formula  symmetry  system  functional  result
Pb₂SnSSe₂(100) surface  No. 44  6.3 Å film  PET-MAD-S 1.6 (machine-learned potential)  E_surf 0.57 J m⁻²
Zr₄GaSnC₂(112̄0) surface  No. 187  8.3 Å film  LDA  WF 3.49 eV